Calculated properties

ScSn2 (Cmcm) / HSEsol / electronic DOS in a window of about ±0.2 eV centered on the Fermi energy: 0.374 states/eV per atom / arithmetic mean of the Voigt and Reuss shear moduli: 47.80 GPa / modulus of elasticity (Hill average): 118.4 GPa / ν_VRH: 0.238 / longitudinal wave velocity of the polycrystalline aggregate: 4.498 km/s / aggregate shear-wave velocity V_S: 2.637 km/s
Sn3Si2 (Imm2), -1% [010] uniaxial strain / PBEsol / electronic DOS in a window of about ±0.2 eV centered on the Fermi energy: 0.084 states/eV per atom / E_strain: 0.767 meV/atom / axial stress under uniaxial loading (tensile positive): -0.793 GPa